DFT results

formula & symmetry & theory & result \\
\hline
PrIr4B4 & P42/n & r²SCAN & elastic constant (C11) 342 GPa; elastic constant (C12) 177 GPa; elastic constant (C13) 191 GPa; elastic constant (C33) 420 GPa; elastic constant (C44) 89.5 GPa; elastic constant (C66) 94.9 GPa \\
Ba3As2O6 & P-1 & r²SCAN & gap slope with pressure -18.1 meV/GPa; calculated gap slope with log volume 0.94 eV; calculated least direct gap slope with log volume 0.83 eV; hydrostatic bulk modulus 51.7 GPa \\
ordered Hg$_{0.5}$Cd$_{0.5}$I$_2$ & P-4m2 & r2SCAN+rVV10 & mean Bader basin volume (Hg) 28.0 Å³; mean Bader basin volume (Cd) 23.0 Å³; mean Bader basin volume (I) 47.9 Å³ \\
F$_7$Fr$_2$RbSi & Cmmm & r²SCAN & electrons per atom (filled shells, Rb 4p) 6.0; band centre from the valence band top (filled shells, Rb 4p) -8.62 eV; electrons per atom (filled shells, Si 3p) 0.6; band centre from the valence band top (filled shells, Si 3p) -5.55 eV; electrons per atom (filled shells, F 2p) 5.7; band centre from the valence band top (filled shells, F 2p) -3.07 eV \\
Bi$_5$In$_5$Sn$_2$ & C2/m & r2SCAN+rVV10 & interband ε2 (0.5 eV) 215; interband ε2 (0.75 eV) 123; interband ε2 (1 eV) 75; interband ε2 (1.25 eV) 48; interband ε2 (1.5 eV) 35; interband ε2 (2 eV) 23 \\
VFe4Sn & F-43m & r²SCAN & electrons per atom (filled shells, Sn 5p) 3.4; band centre from the Fermi level (filled shells, Sn 5p) -3.96 eV \\
Ba$_2$CaCu$_2$MoO$_8$ & P4/mmm & r2SCAN+U & mean Bader charge (Ba) 1.59 e; mean Bader charge (Ca) 1.58 e; mean Bader charge (Cu) 1.07 e; mean Bader charge (Mo) 2.86 e; mean Bader charge (O) -1.22 e \\
Rb2KUTe4 & P2/m & r2SCAN+rVV10 & formation energy -1.12 eV/atom \\
CaAgAl4 & Cmcm & r²SCAN & absorption of a small sphere in water (400 to 700 nm) 10 μm²/μm³; absorption of a small sphere in water (700 to 1350 nm) 3.7 μm²/μm³ \\
CaRu$_2$Si$_4$Sr & Pm & r²SCAN & absorption of a small sphere in water (400 to 700 nm) 15 μm²/μm³; absorption of a small sphere in water (700 to 1350 nm) 8.9 μm²/μm³ \\
HgO$_8$OsY$_2$ & Cmmm & r²SCAN & electron density of states mass 1.3 m_e; effective density of conduction states at 300 K 3.9e+19 per cm³; distance to the next conduction band 0.41 eV; hole mass 0.49 m_e; hole density of states mass 2.1 m_e; effective density of valence states at 300 K 7.6e+19 per cm³ \\
S$_4$UZr & C2/m & r2SCAN+rVV10 & site moments (U) 1.84 μB; site moments (Zr) 0.05 μB \\